DFT results

Crystal	Space group	System	Method	Remark	Harmonic wavenumber [cm-1]
IGZO	P2/m	substitutional Si on the Ga site paired with an O monovacancy, Ga and Zn ordered in rows, charge +1, C1 but nearly Cs symmetry, local vibrational mode: the highest of 4, mainly a stretch of O-Si	HSE06 at r2SCAN's lattice	its lab check passed, but had no case like this	920